Computed values

Compound, Symmetry, System, Functional, Mean radial shift ⟨Δr⟩ of the defect's first neighbours (negative if inward) [Å], Largest displacement of a host atom [Å]
Y3VO7, C2221, "neutral Y vacancy (6-fold site), 44-atom cell", HSE06, 0.292, 0.567
tetragonal Mg₂FeRh₄Ge, P4/mmm, "V_{Ge}⁰ center, 32-atom simulation cell", r2SCAN, 0.071, 0.090
trigonal YCo₂P₂, P3̄m1, "V_{P}⁰ center, 30-atom simulation cell", r2SCAN, 0.067, 0.112
tetragonal Ta₅Mo₄Fe, P4/mmm, "V_{Ta}⁰ center (site 1 of 3), 40-atom simulation cell", r2SCAN, -0.040, 0.043
trigonal MgZn₅S₅Te, P3m1, "Zn_{Mg}⁰ center, 48-atom simulation cell", HSE06, -0.061, 0.101
trigonal Cd₅ZnSe₂Te₄, P3m1, "Cd_{Zn}⁰ center, 48-atom simulation cell", HSE06, 0.122, 0.158
rhombohedral TaWMoP₃, R3, "V_{W}⁰ center, 24-atom simulation cell", r2SCAN, -0.028, 0.065
SrCa2Mg9, R-3m, "neutral Sr-on-Mg antisite (site 2 of 3), 48-atom cell", r2SCAN, 0.181, 0.213
trigonal Mg₄Zn₄S₅Se₃, P3m1, "V_{Se}⁰ center (site 3 of 3), 48-atom simulation cell", r2SCAN, -0.323, 0.324
TiIrCoGe, I-4m2, "neutral Ge-on-Co antisite, 32-atom cell", r2SCAN, 0.054, 0.123
Ba2IrMnO6, Fm-3m, "neutral Mn vacancy, 40-atom cell", r2SCAN, 0.130, 0.130
InGa3Al3Sb7, Imm2, "neutral Al-on-Ga antisite (site 2 of 3), 28-atom cell", r2SCAN, 0.009, 0.012
tetragonal La₂NbIr₄Ge₃, P4̄m2, "V_{Ge}⁰ center (4-fold site), 30-atom simulation cell", r2SCAN, -0.046, 0.057
MnNiCu2, I-4m2, "neutral Cu-on-Ni antisite, 32-atom cell", PBEsol, 0.012, 0.031
rhombohedral K₃Mn₂O₈, R3̄m, "V_{O}⁰ center (2-fold site), 26-atom simulation cell", r2SCAN, 0.342, 0.342
rhombohedral LaHfP₂, R3̄m, "V_{La}⁰ center, 28-atom simulation cell", r2SCAN, -0.012, 0.069